MgScAg4 (F-43m, cubic)
functional: DFT-r2SCAN
energy of formation: -0.11 eV per atom

Al2AsSb (P-4m2), +2.4% biaxial strain in the (001) plane, other dimensions held
functional: PET-OMAD-S (machine-learned potential)
remark: without LO-TO splitting
top optical phonon: 332 cm⁻¹